{"compound": "BiSbSe2Te", "system": "free-standing 2D crystal, under an in-plane biaxial strain of +2.25%", "method": "LDA", "total energy per atom referenced to zero strain [meV per atom]": 7.437, "average in-plane stress (tensile positive) [N/m]": 1.759}
{"compound": "Na3AlCSe", "space_group": "Ima2", "system": "(001) plane strained biaxially by +1%", "method": "WC", "electron effective mass [m_0]": 0.17}
{"compound": "Hf2SnO6", "space_group": "Immm", "method": "HSE06", "theoretical energy gap [eV]": 3.5}
{"compound": "Al3P2As", "space_group": "P3m1", "method": "PBE", "C13 [GPa]": 38.79, "C33 [GPa]": 154.2, "C44 [GPa]": 39.34}
{"compound": "YAl3O6", "space_group": "R3", "method": "PBEsol", "atomic volume [Å³/atom]": 10}
{"compound": "Mn2AuGa", "space_group": "P4/mmm", "method": "PBE", "formation energy per atom [eV/atom]": 0.0}
{"compound": "InVGe2", "space_group": "R3m", "method": "r2SCAN", "remark": "doubtful: it includes the strain energy of another functional's geometry", "formation energy per atom [eV/atom]": 0.3}
{"compound": "Y2GeSiO7", "space_group": "C2/m", "system": "uniaxial strain ∥ [100]: -1%", "method": "PBEsol", "theoretical energy gap [eV]": 4.4}